DFT results

1. HF-dosed hydroxylated m-ZrO$_{2}$(001), 7.5 bridging OH/nm² before dosing and 1.9 HF/nm² adsorbed, 1.07 nm² cell: r²SCAN+rVV10 (remark: from a provisional projection) mean ICOHP for H-O pairs where the added H binds to 1 O -9.28 eV, ICOBI-derived mean bond order of H–O bonds formed by added H having 1 O in the first coordination shell 0.78